Simulation summary

| Formula | Method | Remark | Result |
|---|---|---|---|
| CO* → C* + O* on Rh(211) | r²SCAN+rVV10//rev-vdW-DF2 | the same calculation in rev-vdW-DF2 missed its lab check; the slab's lower magnetic state isn't used | activation barrier from the adsorbed reactant 1.67 eV; energy of the transition state relative to the gas-phase reactant -0.70 eV |
| SiBr$_3$CH$_3$* → SiBr$_2$CH$_3$* + Br* on Si-terminated TiSi(210) (b < c < a) | rev-vdW-DF2 | this method missed its lab check | activation barrier from the adsorbed reactant 0.18 eV; energy of the transition state relative to the gas-phase reactant -0.60 eV |
| splitting of surface-bound Pt(PF$_3$) into one platinum adatom and adsorbed PF$_3$ on the silicon-terminated (011) face of PtSi (unit-cell edges b < a < c) | r²SCAN+rVV10//rev-vdW-DF2 | the same calculation in rev-vdW-DF2 missed its lab check | activation barrier from the adsorbed reactant 1.87 eV |
| surface decomposition of TaI$_5$* to TaI$_4$* + I* on the Al termination of Al$_3$Ta(110) | optB88-vdW//rev-vdW-DF2 | the same calculation in rev-vdW-DF2 missed its lab check | activation barrier from the adsorbed reactant 0.17 eV; energy of the transition state relative to the gas-phase reactant -2.49 eV |